Computed values

stannite BeCu2S4Sn was studied in the Bethe-Salpeter equation for an X-ray absorption spectrum (on r²SCAN's bands), where its cross-section at the first peak of the Be K edge by the Bethe-Salpeter equation equals 7.90 Mb.